* amorphous In-Ga-Zn oxide (In:Ga:Zn = 2:1:1), O atom (bonded to 2 In and 1 Ga at 1.84 to 2.15 Å), defect-free, quenched sample 3: r2SCAN with semicore states (remark: such values missed their lab check; a learned potential made the glass) ¹⁷O quadrupole coupling constant (C_Q) 5.75 MHz
* amorphous InGaZnO4 with a low mass density of 5.24 g cm⁻³, O atom (bonded to 1 In and 3 Zn; 3.22 Å from the defect) at interstitial H (charge +1; as a hydroxyl; nearest metals Zn at 2.4 Å, In at 2.6 Å, Zn at 2.6 Å, Zn at 2.8 Å and In at 2.9 Å): LAK on r2SCAN geometries (remark: such values missed their lab check; a learned potential made the glass) ¹⁷O quadrupole coupling constant (C_Q) 1.72 MHz